First-principles data

According to DD-RSH-CAM, the point defect Cu_Mg (next to 4 Se) in orthorhombic ordered Mg0.4Zn0.6S0.2Se0.8 (Imm2, #44) (1 in every 10 substituted) has a calculated gap between filled and empty levels of 3.399 eV, a net spin moment of the cell of 1 μB and a largest spin moment on one atom of 0.856 μB.
At the hybrid DFT (HSE06) level, the point defect I_Se in trigonal Fr3TeSe (P3, #143) (1 in every 6 substituted) (remark: doubtful: a missing or small moment may come from starting with too little spin, or none) shows a calculated gap between filled and empty levels of 0.000 eV.
According to DFT (PBEsol), the point defect P_Sb× (site 1 of 3) in monoclinic Ga6PAs2Sb3 (Cm, #8) (36-atom supercell) has a calculated gap between filled and empty levels of 0.000 eV.
At the hybrid DFT (HSE06) level, the point defect V_O× (site 2 of 4) in monoclinic MgCu2P2O8 (C2, #5) (52-atom supercell) shows a calculated gap between filled and empty levels of 2.273 eV, a net spin moment of the cell of 8 μB and a largest spin moment on one atom of 0.808 μB.
At the hybrid DFT (HSE06) level, Bi substituting for Se in Ag3NO3Se (R3c) (1 in 4) shows a calculated gap between filled and empty levels of 0.000 eV, a net spin moment of the cell of 1 μB and a largest spin moment on one atom of 0.192 μB.
According to vdW-DF2, rhombohedral CdAlBiTe (R3m, #160) has a calculated gap between filled and empty levels of 0.000 eV.
According to DFT (PBEsol), triclinic Ga15HgP8As8 (P1, #1) has a calculated gap between filled and empty levels of 0.000 eV.
In the lab, Cu2ZnSnSe4 (I-4) shows a band gap of 1.0 eV (direct). At the DFT (PBEsol) level, Cu2ZnSnSe4 (I-42m) shows a calculated gap between filled and empty levels of 0.000 eV and a calculated widest gap near the Fermi level of 0.249 eV.
At the HISS level, the point defect Te_Se (site 1 of 7) in triclinic ZrSn3SSe7 (P1, #1) (1 in every 14 substituted) shows a calculated gap between filled and empty levels of 0.063 eV.
According to BLYP, the point defect V_Bi× (5-fold site) in a sheet of Bi2Te3 (30-atom supercell) has a calculated gap between filled and empty levels of 0.260 eV.
At the TPSS level, a neutral Sb vacancy (site 5 of 6) in InGaAl4Sb6 (P1) (24-atom cell) shows a calculated gap between filled and empty levels of 0.000 eV.
At the DD-r²SCANH level, the point defect V_P× in orthorhombic BeGePAs (I212121, #24) (64-atom supercell) shows a calculated gap between filled and empty levels of 0.573 eV, a net spin moment of the cell of 1 μB and a largest spin moment on one atom of 0.118 μB.
According to rVV10, the point defect V_W× (site 2 of 3) in hexagonal WSe2 (P-6m2, #187) (36-atom supercell) has a calculated gap between filled and empty levels of 0.000 eV.
According to PBE0, the point defect Cl_S (next to 2 As) in orthorhombic As2S5 (Fdd2, #43) (1 in every 30 substituted) has a calculated gap between filled and empty levels of 2.588 eV, a net spin moment of the cell of 1 μB and a largest spin moment on one atom of 0.359 μB.
At the r²SCAN+rVV10 level, the point defect Ba_La in monoclinic LaNi2O4 (C2/c, #15) (1 in every 4 substituted) shows a calculated gap between filled and empty levels of 0.143 eV.
At the DFT (PBEsol) level, Bi substituting for Sn in SnSi3Ge4 (Fmm2) (1 in 4) shows a calculated gap between filled and empty levels of 0.000 eV.
According to DFT (PBEsol), S substituting for O (next to 2 Ga and 1 Ge) in alpha-Ga4GeO8 (C2/m) (12.5% S) has a calculated gap between filled and empty levels of 0.000 eV.
According to DFT (LDA), monoclinic In5AlAs3Sb3 (Pm, #6) has a calculated gap between filled and empty levels of 0.076 eV.
At the DFT (LDA) level, the point defect V_As× (site 3 of 3) in monoclinic In5Ga2P4As3 (Cm, #8) (42-atom supercell) (remark: doubtful: the moment doesn't fit the electron count, so bands are partly filled on this k-mesh) shows a calculated gap between filled and empty levels of 0.000 eV.
At the v2-sregTM level, the point defect V_H× in rhombohedral K2H6SnO6 (R-3, #148) (60-atom supercell) shows a calculated gap between filled and empty levels of 1.438 eV.
At the rMS-RPBEl level, In6NPAs4 (Pm) shows a calculated gap between filled and empty levels of 0.000 eV.
According to hybrid DFT (HSE06), monoclinic Na3Mg2BiO6 (C2/m, #12) has a calculated gap between filled and empty levels of 3.572 eV.
At the hybrid DFT (HSE06) level, the point defect P_As× (site 3 of 4) in triclinic In7PAs4Sb2 (P1, #1) (28-atom supercell) shows a calculated gap between filled and empty levels of 0.092 eV.
At the hybrid DFT (HSE06) level, a neutral Sb vacancy (site 4 of 4) in Ga5AlAs2Sb4 (Cm) (36-atom cell) shows a calculated gap between filled and empty levels of 0.000 eV.